DFT results

- 4H-SiC, carbon–fluorine complex (C_{Si}–F_{C}), on the hexagonal site of Si and the quasi-cubic site of C, net spin 1 μB at charge +2 and 0 μB at charge +1: HISS (remark: may be a broken-symmetry spin state; one vibration describes it poorly; such barriers missed their lab check, and real ones can be far lower) non-radiative hole-capture barrier by Marcus theory, starting from charge state +1 0.88 eV
- rutile SnO2 in P42/mnm, Zn on Sn's site, net spin 3 μB at charge +1 and 2 μB at charge 0: HSE (remark: the same atoms are lower as another defect; the carrier changes its orbital on the way; such barriers missed their lab check, and real ones can be far lower) Marcus electron-capture barrier, q = +1 0.48 eV, non-radiative hole-capture barrier by Marcus theory, starting from charge state 0 0.06 eV
- GaAs, vacancy–hydrogen complex (v_{As}–H_{i}), net spin 1 μB at charge +1 and 0 μB at charge 0: r²SCAN (remark: one charge is never the lowest (negative U); one vibration describes it poorly; from an extrapolated curve; such barriers missed their lab check, and real ones can be far lower) Marcus electron-capture barrier, q = +1 0.02 eV, classical thermal barrier for hole capture from the 1D configuration-coordinate model, starting charge state 0 0.16 eV, non-radiative hole-capture barrier by Marcus theory, starting from charge state 0 0.11 eV
- β-Ga2O3, strontium atom occupying a gallium lattice site (Sr_{Ga}), on the Ga site with 6 O neighbours at a mean 2.00 Å, net spin 1 μB at charge +2 and 2 μB at charge +1: HSE (remark: the same atoms are lower as another defect; the spin is unsure; may be a broken-symmetry spin state; the carrier changes its orbital on the way; the host also self-traps holes; from an extrapolated curve; such barriers missed their lab check, and real ones can be far lower) non-radiative hole-capture barrier by Marcus theory, starting from charge state +1 0.14 eV
- α-quartz SiO2 in P3221, S on O's site next to Zr on Si's site, net spin 0 μB at charge +2 and 1 μB at charge +1, in a metastable form at charge +1: HISS (remark: it has rearranged away from the named sites; a lower electronic state was found; the carrier changes its orbital on the way; one vibration describes it poorly; such barriers missed their lab check, and real ones can be far lower) Marcus electron-capture barrier, q = +2 0.74 eV, classical thermal barrier for hole capture from the 1D configuration-coordinate model, starting charge state +1 0.46 eV, non-radiative hole-capture barrier by Marcus theory, starting from charge state +1 0.13 eV
- 2H-WSe2 in P63/mmc, missing selenium atom (v_{Se}), net spin 0 μB at charge 0 and 1 μB at charge -1: HISS (remark: such barriers missed their lab check, and real ones can be far lower) Marcus electron-capture barrier, q = 0 0.24 eV, non-radiative hole-capture barrier by Marcus theory, starting from charge state -1 1.78 eV
- zircon-type HfSiO4, copper atom occupying a hafnium lattice site (Cu_{Hf}), net spin 2 μB at charge -1 and 1 μB at charge -2: HISS (remark: such barriers missed their lab check, and real ones can be far lower) non-radiative hole-capture barrier by Marcus theory, starting from charge state -2 0.05 eV
- bixbyite In2O3 in Ia-3, zinc–hydrogen complex (Zn_{In}–H_{i}), on the In site with 6 O neighbours at a mean 2.19 Å, net spin 1 μB at charge +1 and 0 μB at charge 0, in a metastable form at charge 0: HISS (remark: the carrier changes its orbital on the way; the host also self-traps holes; such barriers missed their lab check, and real ones can be far lower) non-radiative hole-capture barrier by Marcus theory, starting from charge state 0 0.01 eV
- GaN, lithium–fluorine complex (Li_{Ga}–F_{i}), net spin 0 μB at charge -1 and 1 μB at charge -2: HSE (remark: a lower electronic state was found; one vibration describes it poorly; from an extrapolated curve; such barriers missed their lab check, and real ones can be far lower) Marcus electron-capture barrier, q = -1 0.35 eV, non-radiative hole-capture barrier by Marcus theory, starting from charge state -2 0.08 eV
- monoclinic HfO2, magnesium–hydrogen complex (Mg_{Hf}–H_{i}), net spin 1 μB at charge -2 and 0 μB at charge -3, in a metastable form at charge -2: r²SCAN (remark: one charge is never the lowest (negative U); the pair isn't bound at some charges; one vibration describes it poorly; from an extrapolated curve; such barriers missed their lab check, and real ones can be far lower) Marcus electron-capture barrier, q = -2 0.01 eV
- rhombohedral LaAlO3 in R-3c, Ti on Al's site, net spin 0 μB at charge +1 and 1 μB at charge 0: HSE (remark: such barriers missed their lab check, and real ones can be far lower) Marcus electron-capture barrier, q = +1 0.04 eV, classical thermal barrier for hole capture from the 1D configuration-coordinate model, starting charge state 0 2.30 eV, non-radiative hole-capture barrier by Marcus theory, starting from charge state 0 2.16 eV
- InGaZnO4 in P2/m, lithium–silicon complex (Li_{Zn}–Si_{Ga}), with its cations ordered, net spin 1 μB at charge +1 and 0 μB at charge 0: HSE (remark: from an extrapolated curve; such barriers missed their lab check, and real ones can be far lower) Marcus electron-capture barrier, q = +1 0.29 eV, classical thermal barrier for hole capture from the 1D configuration-coordinate model, starting charge state 0 0.18 eV, non-radiative hole-capture barrier by Marcus theory, starting from charge state 0 0.16 eV
- rutile TiO2 in P42/mnm, Tc on Ti's site, net spin 3 μB at charge -2 and 4 μB at charge -3: HSE (remark: the carrier moves to other atoms on the way, and a lower barrier may exist; depends on the cell's size; from an extrapolated curve; such barriers missed their lab check, and real ones can be far lower) Marcus electron-capture barrier, q = -2 0.04 eV
- corundum (Al2O3), interstitial platinum (Pt_{i}), net spin 1 μB at charge +1 and 0 μB at charge 0: HISS (remark: other motions may carry the capture; one vibration describes it poorly; such barriers missed their lab check, and real ones can be far lower) Marcus electron-capture barrier, q = +1 0.80 eV
- m-ZrO2, selenium atom occupying an oxygen lattice site (Se_{O}), on the O site with 4 Zr neighbours at a mean 2.21 Å, net spin 0 μB at charge +4 and 1 μB at charge +3, in a metastable form at charge +3: HISS (remark: it has rearranged away from the named sites; one charge is never the lowest (negative U); the carrier changes its orbital on the way; such barriers missed their lab check, and real ones can be far lower) Marcus electron-capture barrier, q = +4 0.03 eV
- diamond cubic Si in Fd-3m, Au on Si's site next to Ga on Si's site, net spin 2 μB at charge 0 and 1 μB at charge -1: HSE (remark: the spin is unsure; such barriers missed their lab check, and real ones can be far lower) Marcus electron-capture barrier, q = 0 0.19 eV, non-radiative hole-capture barrier by Marcus theory, starting from charge state -1 0.45 eV
- HfZrO4 in Pc, N on O's site, on the O site with 2 Hf + 2 Zr neighbours at a mean 2.19 Å, net spin 1 μB at charge +6 and 0 μB at charge +5: HSE (remark: it has rearranged away from the named sites; one charge is never the lowest (negative U); an unsure charge correction; the carrier changes its orbital on the way; a lower structure may be missing; the host also self-traps holes; from an extrapolated curve; such barriers missed their lab check, and real ones can be far lower) non-radiative hole-capture barrier by Marcus theory, starting from charge state +5 0.25 eV
- cubic Y2O3 in Ia-3, zinc atom occupying an yttrium lattice site (Zn_{Y}), on the Y site with 6 O neighbours at a mean 2.28 Å, net spin 0 μB at charge -1 and 1 μB at charge -2: HSE (remark: it has rearranged away from the named sites; one charge is never the lowest (negative U); one vibration describes it poorly; the host also self-traps holes; from an extrapolated curve; such barriers missed their lab check, and real ones can be far lower) non-radiative hole-capture barrier by Marcus theory, starting from charge state -2 2.21 eV
- ZnSe, copper atom occupying a zinc lattice site (Cu_{Zn}), net spin 1 μB at charge 0 and 0 μB at charge -1: DD-r2SCAN (remark: such barriers missed their lab check, and real ones can be far lower) non-radiative hole-capture barrier by Marcus theory, starting from charge state -1 0.55 eV
- BN in F-43m, Si on B's site, net spin 1 μB at charge 0 and 0 μB at charge -1: DD-r2SCAN (remark: one charge is never the lowest (negative U); the carrier changes its orbital on the way; from an extrapolated curve; such barriers missed their lab check, and real ones can be far lower) Marcus electron-capture barrier, q = 0 0.47 eV, non-radiative hole-capture barrier by Marcus theory, starting from charge state -1 0.69 eV
- MgO, boron atom occupying a magnesium lattice site (B_{Mg}), net spin 1 μB at charge 0 and 0 μB at charge -1: HISS (remark: a lower electronic state was found; other motions may carry the capture; one vibration describes it poorly; such barriers missed their lab check, and real ones can be far lower) non-radiative hole-capture barrier by Marcus theory, starting from charge state -1 1.91 eV
- diamond (C), substitutional zirconium impurity (Zr_{C}), net spin 1 μB at charge +1 and 0 μB at charge 0: HISS (remark: such barriers missed their lab check, and real ones can be far lower) non-radiative hole-capture barrier by Marcus theory, starting from charge state 0 0.18 eV
- wurtzite BeO in P63mc, Li on Be's site, net spin 1 μB at charge 0 and 0 μB at charge -1: DD-r2SCAN (remark: such barriers missed their lab check, and real ones can be far lower) non-radiative hole-capture barrier by Marcus theory, starting from charge state -1 0.03 eV
- CdTe, ruthenium atom occupying a cadmium lattice site (Ru_{Cd}), net spin 1 μB at charge +1 and 2 μB at charge 0, in a metastable form at charge 0: r²SCAN (remark: the carrier changes its orbital on the way; such barriers missed their lab check, and real ones can be far lower) Marcus electron-capture barrier, q = +1 0.20 eV, non-radiative hole-capture barrier by Marcus theory, starting from charge state 0 0.09 eV